First-principles data

Q: What does r²SCAN give for VO(AsO₄) (Cc) (remark: without LO-TO splitting)?
A: The ω_max(Γ) is 1084 1/cm.

Q: What does Boltzmann equation in r2SCAN+rVV10 give for HgCd₄S₅ (mercury cadmium sulfide) (R3m)?
A: The coherence fraction κC/(κP + κC) at 300 K from r2SCAN BTE calculations is 7.32 %, the max-to-min anisotropy ratio of the phonon thermal conductivity at 300 K from r²SCAN BTE calculations is 3.14, the smallest principal value of the lattice thermal conductivity tensor at 300 K from the Boltzmann transport equation with r²SCAN is 0.73 W m⁻¹ K⁻¹, the average phonon linewidth-to-frequency ratio at 300 K from the Boltzmann transport equation with r2SCAN is 4.23 % and the average lattice thermal conductivity at 300 K from the Boltzmann transport equation with r2SCAN is 1.78 W m⁻¹ K⁻¹.

Task: estimate the r2SCAN+rVV10 result for a (105)-oriented intermetallic Mg₇Au₂In surface (I4/mmm).
Answer: workfunction 3.67 eV

Q: What does r²SCAN give for intermetallic HfNi₂ZnAl₄ (I4/mmm)?
A: The ΔHf is -0.53 eV per atom.

Task: estimate the PBE0 result for monoclinic Y₂O₃ (C2/m).
Answer: magnetic moment per atom 0.00 Bohr magnetons per atom

Q: What does r²SCAN give for intermetallic Mo₄Ru (R-3m)?
A: The ΔHf is 0.12 eV per atom.

Task: estimate the Boltzmann equation in r2SCAN+rVV10 result for ZnBe₂Te₃ (zinc beryllium telluride) (Imm2) (temperature: 300).
Answer: average lattice thermal conductivity at 300 K from the Boltzmann transport equation with r2SCAN 21.46 W m⁻¹ K⁻¹, smallest principal value of the lattice thermal conductivity tensor at 300 K from the Boltzmann transport equation with r²SCAN 19.39 W m⁻¹ K⁻¹, max-to-min anisotropy ratio of the phonon thermal conductivity at 300 K from r²SCAN BTE calculations 1.29, average phonon linewidth-to-frequency ratio at 300 K from the Boltzmann transport equation with r2SCAN 0.52 % and coherence fraction κC/(κP + κC) at 300 K from r2SCAN BTE calculations 0.29 %

Task: estimate the r2SCAN, for the best-conducting or the mean polarisation result for Ni₉SiSb₂ (P4/mmm) (remark: above a zero of ε1 at 0.60 eV that is too damped to count).
Answer: first plasmon energy Ep (best-conducting or mean polarisation) 17.80 eV

Task: estimate the the Boltzmann equation for a metal (r2SCAN, scaled by Ziman's formula, with PBEsol's spin-orbit correction) result for intermetallic NaAuBi (F-43m).
Answer: phonon contribution to the resistivity at 77 K from Ziman's formula with the r2SCAN functional and any spin-orbit coupling (SOC) correction 6.73 μΩ cm

Q: What does Boltzmann equation in r2SCAN+U give for Bi₂MnScO₆ (bismuth manganese scandium oxide) (C2/c)?
A: The proportion of κ_lat due to intermode phonon tunnelling at 300 K (Boltzmann transport, r²SCAN+U) is 21.29 % and the mean phonon Γ/ω at 300 K (r2SCAN+U BTE) is 3.24 %.

Task: estimate the r²SCAN result for Er₃AsS₂ (Immm).
Answer: modulus of rigidity (G) 60 GPa and E 150 GPa

Q: What does r2SCAN+U+rVV10 give for La₃FeO₆ (lanthanum iron oxide) (Cmc2₁)?
A: The magnetic moment per atom is 0.50 Bohr magnetons per atom.

Q: What does PBEsol give for ZnGeO₃ ilmenite?
A: The volume per atom is 9.9 Å³/atom.

Task: estimate the HSE06 (with r2SCAN's spin-orbit coupling added) result for ThTe2I2 (C2/m) (gap: HSE06, wavelength: 589, thickness: 500).
Answer: computed fundamental gap including spin–orbit effects 1.15 eV and computed difference between the minimum direct and fundamental band gaps including spin–orbit coupling 0.06 eV

Q: What does r2SCAN, from the optical spectrum give for KTa2Te4 (C2/m)?
A: The plasma frequency of the conduction electrons is 1.67 eV.

Task: estimate the r²SCAN result for ZnIn (P63/mmc).
Answer: volume per atom 21.1 Å³/atom

Q: What does r2SCAN+rVV10 give for PbGeSe₂ (Pm)?
A: The lattice thermal conductivity along the a axis at 300 K from the Boltzmann transport equation with r2SCAN is 1.49 W m⁻¹ K⁻¹, the κL along b at 300 K (r2SCAN, phonon BTE) is 2.17 W m⁻¹ K⁻¹, the lattice contribution to the c-axis thermal conductivity at 300 K from Boltzmann transport theory at the r2SCAN level is 1.15 W m⁻¹ K⁻¹, the Λ at κ_cum/κL = 0.5 (r2SCAN phonon BTE, 300 K) is 9.8 nm, the isotope-pure κph at T = 300 K, averaged over directions (BTE, r2SCAN) is 1.61 W m⁻¹ K⁻¹ and the r2SCAN BTE 4ph share of heat-carrying phonon scattering at T = 300 K is 7.6 %.

Task: estimate the r²SCAN result for Mg₂VN₃ (magnesium vanadium nitride) (Cmc2₁).
Answer: bulk modulus B0 136 GPa

Q: What does DD-RSH-CAM with spin-orbit coupling give for zincblende CdTe?
A: The computed DD-RSH-CAM direct–fundamental gap difference Eg,dir − Eg is 0.00 eV.

Task: estimate the r2SCAN+rVV10 result for GeO₂ (Fdd2).
Answer: theoretical density 3.79 g/cm3, decomposition energy ΔEd (compound minus competing phases) 218 meV atom⁻¹ and energy of cohesion 4.94 eV per atom
In experiments on GeO2 (rutile structure, P42/mnm), the density is 6.279 g/cm³ (298 K). In experiments on GeO2 (tetragonal, P42/mnm), the cohesive energy is 4.9919 eV per atom (0 K).

Task: estimate the r2SCAN+rVV10 result for Mg3HgTe4 (P-43m).
Answer: theoretical density 4.83 g/cm3, decomposition energy ΔEd (compound minus competing phases) 10 meV atom⁻¹ and energy of cohesion 2.83 eV per atom

Task: estimate the phonons alone in PBEsol, with the spins held in order, at 300 K result for intermetallic FeIr (R-3m).
Answer: phonon-limited electron MFP at 300 K 5.7 nm and phonon contribution to the electrical resistivity at 300 K 12.53 μΩ cm

Task: estimate the r2SCAN+rVV10 result for the (311) surface plane of Hf₂TiO₆ (hafnium titanium oxide) (Pbcn).
Answer: surface formation energy 1.54 J/m2

Task: estimate the r²SCAN result for Gd2Ti2O5Te2 (I4/mmm).
Answer: theoretical density 6.06 g/cm3, decomposition energy ΔEd (compound minus competing phases) 38 meV atom⁻¹ and energy of cohesion 6.18 eV per atom